Zr3VIn2C2 (space group P3m1) by PBEsol (remark: without LO-TO splitting) → highest zone-center phonon frequency 607 cm-1
Heusler LuCu2In by TM → formation energy -0.32 eV/atom
BaLuO6I (space group P312) by r²SCAN+D4 → formation energy -2.16 eV/atom
ScIn4N5 (space group I-4m2) by r²SCAN → formation energy -0.44 eV/atom
SrPd2SnP (space group I4mm) by r²SCAN → density of states within about 0.2 eV of the Fermi level 0.414 states/eV per atom
Cs2MgGeTe4 (space group I-42m) by PET-OMAD-S (machine-learned potential) → shear modulus (Hill average) 9.18 GPa, Young's modulus (Hill average) 23.44 GPa, elastic constant C11 30.30 GPa, elastic constant C12 10.86 GPa, elastic constant C13 7.64 GPa, elastic constant C33 46.32 GPa
Mg3Cu3S4Te2 (space group P3m1), 4 GPa by HSE06 → density of states within about 0.4 eV of the Fermi level 0.410 states/eV per atom
PbGeSTe (space group Cm) by HSE06 → calculated smallest direct gap 0.818 eV